Calculated properties

NiPt2 (Pnma) was studied in r2SCAN with spin–orbit coupling, where its Ni orbital magnetic moment (spin quantization axis along b) equals 0.016 μ_B and its μ_orb of Ni (spins ∥ c) equals 0.024 μ_B.
Within r2SCAN with spin–orbit coupling, Br5CaCsMn (C2/c) is found to have an orbital moment μL of Mn for spins parallel to [1 0 0.07] of 0.014 μ_B and a Mn orbital magnetic moment (spin quantization axis along b) of 0.013 μ_B.